First-principles data

According to HSE06 on r2SCAN geometries, zinc-blende SiC (3C, F-43m) with 3.12% V substitution on the Si sublattice (1.5×10²¹ dopants/cm³) (periodic array of neutral dopants, at the undoped r2SCAN lattice, site symmetry -42m, no spin-orbit coupling) (remark: not checked against measurements; another form is close in energy, and other methods may prefer it) has a mean energy of the second-lowest majority-spin V d level in the conduction band (above the valence band edge) of 4.08 eV, a bottom of the second-lowest majority-spin V d level in the conduction band (above the valence band edge) of 3.93 eV, a top of the second-lowest majority-spin V d level in the conduction band (above the valence band edge) of 4.21 eV, a filling of the second-lowest majority-spin V d level in the conduction band of 0.0 % and a share on V of the second-lowest majority-spin V d level in the conduction band of 45 %.